Simulation summary

Within DFT-r2SCAN, SnTe2 (tin ditelluride) in I4/mcm, tetragonal is found to have a mean atomic volume of 32 Å³ per atom.
orpiment (diarsenic trisulfide) (-1% biaxial strain parallel to (010)) was studied in r²SCAN+D3(BJ) (remark: doubtful: the result may have an error that comes from the set-up or the analysis), where its hole conductivity effective mass (directional harmonic mean) equals 1.083 m₀.
Within M06-SX, Ca5Ag4Al in P4/mmm is found to have a calculated energy gap of 0.0 eV.
Within DFT (LDA), NbPt4SSe9 in P3m1 is found to have a N(E) within ~0.4 eV of E_F of 0.299 states/eV per atom.
In4Se5S3 in Cm, monoclinic (Cm ordering, 44% unlike pairs) was studied in vdW-DF2 (remark: doubtful: the gap is so narrow that the bands may be crossed or inverted), where its calculated energy gap equals 0.1 eV.
Within DFT-PBEsol, zirconium zinc antimonide (ZrZn2Sb) in I-4m2, tetragonal is found to have a mean atomic volume of 18 Å³ per atom.
Pb2Zn2S3Te in Amm2, orthorhombic was studied in DFT-r2SCAN, where its E_form equals -0.5 eV/atom.
intermetallic Ta5Mn4Co in P4/mmm, tetragonal was studied in PBEsol+DMFT, where its maximum long-time d-shell magnetic moment in the paramagnetic phase equals 0.841 Bohr magnetons, its largest equal-time local magnetic moment of any d shell equals 1.752 Bohr magnetons and its quasi-particle mass in units of the bare band mass equals 1.889.
CN2OSe2 in P212121, orthorhombic was studied in PET-OMat-S+D3(BJ) (machine-learned potential) (remark: doubtful: it relaxed to a cell whose proportions differ from the given one's by over 8%), where its mean atomic volume equals 18 Å³ per atom.
Within DFT-r2SCAN, intermetallic Mg4CuGa in I422, tetragonal (at p = 6 GPa) is found to have a reflectivity R(λ = 589 nm) of 78.40 %, a refractive index at a wavelength of 589 nm of 1.845, an extinction coefficient κ (λ = 589 nm) of 5.106, a refractive index at a wavelength of 193 nm of 0.390 and an extinction coefficient κ (λ = 193 nm) of 1.749.
Within HSE03, a sheet of Ge2SSe3 (remark: doubtful: this k-mesh is coarse for a metal) is found to have an IP of 6.2 eV.
Within DFT (LDA), SrAg2SeTe in P3m1 (+3% biaxial strain in the (10-10) plane) is found to have a mean atomic volume of 26 Å³ per atom.